Calculated properties

We ran r2SCAN meta-GGA on IrPtAl2 [P4/mmm] (remark: doubtful: it includes the strain energy of another functional's geometry) and found that its E_form is -0.97 eV/atom. When a freestanding sheet of WTeSe is calculated with rev-vdW-DF2, the E_form is -0.16 eV/atom. We ran PET-MAD-S 1.6 (machine-learned potential) on V3Pt [Pm-3n] and found that its E_form is -0.48 eV/atom. When InGaS2 [R3m] is calculated with SevenNet-0+D3(BJ) (machine-learned potential), the E_form is -0.64 eV/atom. We ran DFT (PBE) on MnFePt6 [P4/mmm] (remark: doubtful: it includes the strain energy of another functional's geometry) and found that its E_form is -0.25 eV/atom. When SnGeSiO6 [P2] is calculated with DFT (PBEsol), the E_form is -1.71 eV/atom. When YLuSi2O7 [C2] is calculated with DFT (PBEsol) (remark: doubtful: it includes the strain energy of another functional's geometry), the E_form is -3.25 eV/atom. We ran r2SCAN meta-GGA on Ti2GeO6 [C2] (remark: doubtful) and found that its E_form is -2.74 eV/atom. We ran PET-MAD-S 1.6 (machine-learned potential) on ScPb2TaS6 [Fm-3m] and found that its E_form is -1.01 eV/atom. We ran DFT (PBEsol) on caesium silver indium bromide [P4/mmm] and found that its E_form is -1.26 eV/atom. When ordered ZnS0.5Se0.5 [R-3m] is calculated with PET-OMAD-S (machine-learned potential), the E_form is -0.48 eV/atom. When Pb2Si3C2Ge3 [R3m] is calculated with PET-OMat-S (machine-learned potential), the E_form is 0.51 eV/atom.